DFT results

With HSE06, we obtain for MgBePb4S6 (Cm) a mean distance d_avg of the 4 nearest atoms from the Pb site of 2.883 Å.

Calculations on Ba2Zn2Pb (C2/c) with r2SCAN yield a mean distance d_avg of the 4 nearest atoms from the Pb site of 3.111 Å.